GaPtRuMg (No. 47) | r²SCAN | interband ε2 (0.5 eV) 22 | interband ε2 (0.75 eV) 25 | interband ε2 (1 eV) 25 | interband ε2 (1.25 eV) 19 | interband ε2 (1.5 eV) 18 | interband ε2 (2 eV) 20
Ca2YPaSb4 (P2/m) | r²SCAN+rVV10 | electron mass (at 3° from [101]) 0.34 m_e | electron mass (along b) 0.37 m_e | electron mass (at 4° from [10−1]) 1.8 m_e
Ba2VN3 (Cmcm) | r²SCAN | energy above hull 66 meV/atom | cohesive energy 5.09 eV/atom | density 5.34 g/cm³
VPb3Cl8 (No. 21) | r²SCAN + SOC | magnetic anisotropy constant 0.020 MJ/m³ | magnetic anisotropy energy 0.046 meV per magnetic atom | spin magnetisation 0.09 T
Pb2SiO4 (dilead silicate) (No. 15) | r²SCAN | electrons per atom (filled shells, Pb 6s) 1.8 | band centre from the valence band top (filled shells, Pb 6s) -5.71 eV | electrons per atom (filled shells, Pb 6p) 1.1 | band centre from the valence band top (filled shells, Pb 6p) -2.90 eV | electrons per atom (filled shells, Si 3p) 0.9 | band centre from the valence band top (filled shells, Si 3p) -5.11 eV
Ba8RhP3Cl4 (R-3m) | r²SCAN+rVV10 | field gradient Vzz (Rh) 0.00 ×10²¹ V/m² | field gradient Vzz (P) 1.58 ×10²¹ V/m² | field gradient's asymmetry (P) 0.05
HgTlRbTe2 (No. 13) | r²SCAN+rVV10 | mean Bader charge (Rb) 0.81 e | mean Bader charge (Tl) 0.35 e | mean Bader charge (Hg) 0.09 e | mean Bader charge (Te) -0.62 e
Zn2MgCa4 (No. 166) | r²SCAN | colour CIELAB (L*) 77 | colour CIELAB (a*) 4 | colour CIELAB (b*) 2 | colour CIELAB (C*) 5